DFT results

| crystal | symmetry | method | result |
|---|---|---|---|
| AcF₃ | P6₃/mmc | r2SCAN meta-GGA | shear modulus G 36.9 GPa; Young modulus 100 GPa |
| Mn₄Na₃O₈ | C2/m | r2SCAN meta-GGA | density 4.17 g/cc; cohesive energy 4.66 eV/atom |